DFT results

compound & symmetry & case & method & remark & result \\
\hline
(111) LaIn$_3$ surface & Pm-3m & film thickness 8.1 Å & GGA-PBEsol & - & surface energy 0.88 J/m2 \\
Bi$_4$Sb$_4$SeS$_3$Te$_8$ & - & freestanding sheet & HSEsol & - & calculated band gap 1.16 eV \\
Ba$_2$ZrTiO$_6$ & Fm-3m & - & GGA-PBE & - & lattice constant a 8.250 Å \\
Al$_3$Ga$_3$As$_2$P$_4$ & Cm & - & GGA-PBEsol & doubtful & electron effective mass 0.34 m_e \\